First-principles data

Calculations on the (101) surface plane of Pt4 Rh1 Ta5 (#123) (film thickness 8.3 Å) with HSE06 yield a WF of 4.51 eV.
With PBEsol, we obtain for the (110) surface plane of Ba1 Cu1 Ga2 (#63) (film thickness 7.8 Å) a WF of 3.91 eV.
With EV93, we obtain for the (100) surface plane of Au1 Ca1 Zn3 (#107) (film thickness 6.1 Å) a WF of 3.02 eV.
Calculations on the (110) surface plane of Al3 Ni2 Pd1 (#123) (film thickness 8.2 Å) with r2SCAN yield a WF of 4.80 eV.